- h-BN (P6_3/mmc, hexagonal), defect pair of a N monovacancy and a Be dopant on a B site, at the measured lattice, charge +1, spin 1/2, about Cs symmetry, nucleus: B with 3 N at 1.43 to 1.48 Å, 2.39 Å from the atom with the most spin, mean of 2 alike: PBEsol on HSE06 geometries (remark: this charge is never the stable one) isotropic hyperfine parameter a for ¹¹B 10.6 MHz, A_dip(¹¹B) (A∥ = A_iso + 2A_dip) 1.75 MHz, e²qQ/h for ¹¹B 3.30 MHz, spin density integrated over the atom's Voronoi cell 0.012 electrons